crystal & system & functional & work function [eV] \\
\hline
trigonal SrGe$_{2}$ (11$\bar{2}$0) & slab thickness = 12.5 Å & DFT-PBE & 3.5 \\